| crystal | symmetry | lab value | theory | modulus of rigidity [GPa] | E-modulus [GPa] |
|---|---|---|---|---|---|
| triclinic CeHf₇O₁₆ | P1, No. 1 | - | DFT-r2SCAN | 105 | 270 |
| ZnO | P42/mnm | ZnO (wurtzite, P63mc): shear modulus 45 GPa, Young's modulus 124 GPa (Voigt average from measured single-crystal stiffnesses) | r2SCAN+rVV10 | 32 | 89 |
| tetragonal AuHg₂ | I4/mcm, No. 140 | - | DFT-r2SCAN | 8 | 24 |
| trigonal Li₃CaB₆C₆ | P3̄1m, No. 162 | - | DFT-r2SCAN | 79 | 200 |
| tetragonal Mn₂TiO₆ | P4₂/mnm, No. 136 | - | DFT-r2SCAN | 122 | 315 |
| tetragonal Tc₅Si₃ | P4/mmm, No. 123 | - | DFT-r2SCAN | 95 | 255 |
| NaSiAsTe | Pca21 | - | DFT-r2SCAN | 10 | 26 |
| HfSnO4 | P2/c | - | DFT-r2SCAN | 88 | 230 |
| cubic BaLaZnTl | F4̄3m, No. 216 | - | DFT-r2SCAN | 18 | 46 |
| monoclinic In₄S₅ | C2/m, No. 12 | - | r2SCAN+rVV10 | 29 | 75 |
| rhombohedral PtSnTe₂Cl₂ | R3̄m, No. 166 | - | r2SCAN+rVV10 | 14 | 35 |
| monoclinic Hf₂Ti₃GeO₁₂ | Pc, No. 7 | - | DFT-r2SCAN | 89 | 232 |
| tetragonal Sc₂HfTaRu₄ | P4/mmm, No. 123 | - | DFT-PBEsol | 101 | 259 |
| rhombohedral KNb(BO₃)₂ | R3̄, No. 148 | - | DFT-r2SCAN | 36 | 89 |
| orthorhombic Re₂OsIr | Pmm2, No. 25 | - | DFT-r2SCAN | 257 | 637 |
| maricite NaNiPO4 | Pnma | - | r2SCAN+U | 50 | 130 |
| trigonal PmAl₂Ge₂ | P3̄m1, No. 164 | - | DFT-PBEsol | 37 | 96 |
| orthorhombic CuGeO3 | Pmma | - | r2SCAN+U+rVV10 | 35 | 89 |
| Cs3RbPb2Si2 | I-4c2 | - | DFT-r2SCAN | 6 | 15 |
| tetragonal WMo₂Tc₃Al | P4₂/mmc, No. 131 | - | DFT-r2SCAN | 116 | 305 |
| trigonal ordered ZnZr₀.₇₅Ti₀.₂₅N₂ | P3m1, No. 156 | - | DFT-r2SCAN | 81 | 213 |
| orthorhombic ScMg₃B₈ | Fmmm, No. 69 | - | DFT-r2SCAN | 144 | 334 |
| rhombohedral CaCoTi₂O₆ | R3, No. 146 | - | r2SCAN+U | 75 | 196 |
| Sc2BeBSe | P-6m2 | - | DFT-r2SCAN | 84 | 202 |